First-principles data

compound, space group, system, functional, remark, result
Cd3HgSe4, R3m, -, DFT-HSE06, without LO-TO splitting, highest optical phonon frequency at Γ 194 cm⁻¹
Hf2Se8SnZr, P3m1, -, rVV10, doubtful: the gap is so narrow that the bands may be inverted, harmonic average of the effective mass of holes over crystal directions 0.474 m0
Co4GdMn, F-43m, -, DFT-HSE06, not the ground state, total magnetic moment per atom 2.94 μ_B/atom
V3Ag4, P6/mmm, -, PET-MAD-S 1.6 (machine-learned potential), -, C44 6.58 GPa; Poisson's ratio (Voigt–Reuss–Hill average) 0.406; polycrystalline longitudinal sound velocity 4.035 km s⁻¹; shear sound speed (polycrystalline) 1.609 km s⁻¹; elastic-constant Debye temperature T_D 215.7 K
ZrMo2O8, C2/c, -, DFT-HSE06, -, theoretical band gap E_g 4.35 eV
CoMoRuW, Pmm2, -, DFT-r2SCAN, -, volume 13.8 Å^3/atom
AsGa2In3Sb4, Imm2, -, DFT-HSE06, doubtful: it includes the strain energy of another functional's geometry, heat of formation -0.24 eV/atom
GaHfIrMg, F-43m, -, PBEsol+D3(BJ)-ATM, -, volume 15.6 Å^3/atom
Ge2Pb2STe3, R3m, ε_biax = +1.2% in the (0001) plane, DFT-HSE06, -, theoretical minimum direct band gap 1.176 eV; total energy per atom referenced to zero strain 1.975 meV atom⁻¹; average of the two in-plane principal stresses (tension taken as positive) 0.884 GPa
NbSn2S6, R-3, -, DFT (LDA), -, theoretical band gap E_g 0.00 eV
CuFeNi2, P4/mmm, cell parameters taken from FePd2Cu, DFT-PBEsol, -, total magnetic moment per atom 0.99 μ_B/atom
CsAlSbH, R3m, -, PET-MAD-S 1.6 (machine-learned potential), -, bulk modulus B 27 GPa
Ir2Si3, P63/mmc, -, DFT-PBEsol, -, bulk modulus B 210 GPa
Cu2Ni3Y, P6/mmm, ε_biax = +1.5% in the (0001) plane, vdW-DF3-opt2, -, N(E) within ~0.2 eV of E_F 0.706 states/eV per atom; total energy per atom referenced to zero strain 4.165 meV atom⁻¹; average of the two in-plane principal stresses (tension taken as positive) 3.820 GPa
Sn3MoS6Se2, P3m1, -, DFT (LDA), -, theoretical band gap E_g 0.00 eV
Cu2CdGeS2Se2, Fmm2, -, DFT-HSE06, -, theoretical minimum direct band gap 1.221 eV